| formula | space group | case | theory | remark | result |
|---|---|---|---|---|---|
| gas-phase reaction of Al(CH3)2Cl with HN(CH3)2 to form Al(N(CH3)2)(CH3)Cl by proton transfer and CH4 elimination | - | - | ωB97M-V//ωB97X-D3(BJ) | - | ΔH_rxn at 298 K -93.8 kJ mol⁻¹; Gibbs free energy change for the reaction at 100 °C and 1 bar -79.5 kJ mol⁻¹; Gibbs free energy change for the reaction at 200 °C and 1 bar -75.7 kJ mol⁻¹; Gibbs free energy change for the reaction at 300 °C and 1 bar -71.9 kJ mol⁻¹; Gibbs free energy change for the reaction at 400 °C and 1 bar -68.0 kJ mol⁻¹ |
| diffusion of the pair of substitutional O and a vacancy on N sites along the Σ3 (112)[1-10] symmetric tilt grain boundary in rock-salt TiN | - | - | r2SCAN | not checked against measurements | migration barrier along [1-10] 2.63 eV; migration barrier along [11-1] 3.93 eV; lowest activation energy for migration along the boundary minus that in the bulk -0.77 eV; migration barrier in the easiest direction minus the bulk's, plus the segregation energy -1.93 eV |
| O vacancy with added H and F near the a-HfO2/a-SiO2 interface | - | 0.3 angstroms inside the HfO2 (amorphous) from interface 1 | HSE06 | one site in one model; a metastable level; the glass itself may hold the carrier; this method missed its lab check | (+2/+1) charge transition level above the a-HfO2 VBM 4.66 eV; (0/-1) charge transition level above the a-HfO2 VBM 5.38 eV |
| non-crystalline In–Ga–Zn oxide with [In]:[Ga]:[Zn] = 5:1:6 | - | O atom (bonded to 3 In and 1 Zn at 2.15 to 2.33 Å), quenched, defect-free, sample ID 5 | LAK on r²SCAN geometries | such values missed their lab check; a learned potential made the glass | oxygen-17 quadrupolar coupling C_Q 3.26 MHz |
| gas-phase dissociative electron attachment e⁻ + MnCp(CO)(NCMe) → MnCp(NCMe)⁻ + CO | - | NCMe: acetonitrile | r²SCAN-D4//ωB97X-D3(BJ) | not checked against measurements; a ground state's spin is unsure | thermochemical threshold at 0 K 0.73 eV |
| (2×1)-reconstructed Si0.5Ge0.5(100) surface with each dimer atom terminated by one hydrogen atom | - | etch step H2O2(g) → H2O (near the surface, with no covalent bond to it) + O (on a further Ge and its neighbour Si), with the surface's Ge-Si parted (the first reaction of H2O2 near the Si-Si back bond of (*GeH)(*Si)2SiH), near the site: one Si that starts bonded to Si at 2.35, Ge at 2.38, Ge at 2.40 and Ge at 2.41 Å, 1.22 nm² cell | r²SCAN+rVV10 | one random arrangement of the alloy | change in outward dipole moment per cell from the initial surface to the adsorbed products -0.38 e Å |
| 6-atom niobium nucleus on the graphene surface | - | adsorbed without reacting with the surface | r²SCAN+rVV10 | this method missed its lab check | total energy difference, heaped or upright configuration minus flat-lying configuration -2.40 eV |
| reaction 2 Cu(s) + N2O(g) → Cu2O(s) + N2(g) | - | - | RPBE//rev-vdW-DF2 | not checked against measurements | electronic energy change of the reaction, ΔE -1.39 eV; reaction free energy at 200 °C with each gas at 1 bar -1.45 eV; reaction free energy at 300 °C with each gas at 1 bar -1.45 eV; reaction free energy at 400 °C with each gas at 1 bar -1.46 eV |
| gas-phase protolysis Pt(CH2CHCH2)2 + CH3C(O)OH → Pt(CH2CHCH2)(CH3C(O)O) + CH3CHCH2 | - | - | transition-state theory with Eckart tunneling on ωB97M-V//ωB97X-D3(BJ) | this method missed its lab check on rates; part of the path wasn't followed, so the barrier may be higher | log10 rate constant (cm3 molecule-1 s-1, 100 °C, high-P limit) -22.4; log10 rate constant (cm3 molecule-1 s-1, 200 °C, high-P limit) -20.9; log10 rate constant (cm3 molecule-1 s-1, 300 °C, high-P limit) -19.8; log10 rate constant (cm3 molecule-1 s-1, 400 °C, high-P limit) -19.1 |
| clean InP(110) surface | - | surface In atom (bonded to 3 P, and to Cl of the adsorbate; 0.3 Å below the adsorbate-free surface's top heavy atom) beside reacted Si2Cl6 (split into Cl5Si2 (on P) and Cl (on In)), 0.68 nm⁻² coverage | r²SCAN ΔSCF on r²SCAN+rVV10 geometries | its lab check passed, but had no case like this; its calibration, in a metal, may not carry over; other products may be lower | In 3d5/2 core ionization energy (relative to the vacuum level of the surface with no adsorbate, calibrated using one experimental peak) 449.29 eV |
| layered hexagonal (held flat) ZnO with Ca on 41.7% of the cation sites | - | stress-free, one quasi-random Zn28Ca20O48 cell | r²SCAN+rVV10 | - | cell volume per cation 26.41 Å3; unit-cell c/a ratio 1.267 |
| non-crystalline In–Ga–Zn oxide with [In]:[Ga]:[Zn] = 3:1:1 | - | In atom (bonded to 5 O; 3.95 Å from the defect) at an O vacancy (charge +2; the missing O was bonded to 4 In; nearest metals In at 2.2 Å, In at 2.4 Å, In at 2.5 Å, In at 2.8 Å and Zn at 3.3 Å) | LAK on r²SCAN geometries | such values missed their lab check, which had only other elements; a learned potential made the glass; includes a lasting rearrangement of the glass | indium-115 quadrupolar coupling C_Q -330 MHz |
| amorphous SiO2 with 4.1 Si-CH3 per nm² | - | etch step (*O)2Si(CH3)2 + H2O(g) → (*O)2Si(CH3)(OH) + CH4(g) (H2O replacing CH3), at the Si that starts bonded to O at 1.64, O at 1.65, C at 1.84 and C at 1.85 Å, whose 1.85 Å bond breaks, 1.45 nm² cell | r²SCAN+rVV10 | this method missed its lab check on barriers; may include the release of crowding strain; one patch of a glass that a learned potential made; one site of one small amorphous model | activation energy E_a with respect to the adsorbed reactant state 2.24 eV |
| rutile TiO2 | P42/mnm | Mo_Ti defect, charge +1, spin 1/2, about Cs symmetry, nucleus: Mo with 6 O at 1.79 to 2.09 Å, part of the defect and with the most spin | r²SCAN on HSE06 geometries | not checked against measurements; its structure isn't quite that of the measured centre | ⁹⁵Mo quadrupolar coupling constant C_Q -4.56 MHz |
| [Pt(C2H3O2)(OH)(H2O)2] in water | - | square planar, singlet, ligand bound by 1 carboxyl O; ligand, in any protonation state: acetate | ωB97M-V/SMD//B3LYP-D4 with 12 explicit outer waters | - | total IAO charge of the explicit outer hydration shell 0.05 e |
| monoclinic Ga2O3 | - | (Zn_Ga + Sn_Ga) complex, charge +1, spin 1/2, on the Ga site with 4 O at a mean 1.84 Å and the Ga site with 6 O at a mean 2.00 Å, about Cs symmetry, nucleus: O with 2 Ga at 1.80 to 1.88 Å and 1 Zn at 1.87 Å, 2.99 Å from the atom with the most spin, mean of 2 alike | PBEsol on HSE06 geometries | - | isotropic ¹⁷O hyperfine constant A_iso -3.25 MHz; anisotropic ¹⁷O hyperfine coupling constant b (A∥ = a + 2b) -10.0 MHz; eQV_zz/h at the ¹⁷O nucleus 5.64 MHz; ∫(ρ↑ − ρ↓) dV over the atom's Voronoi cell 0.070 electrons |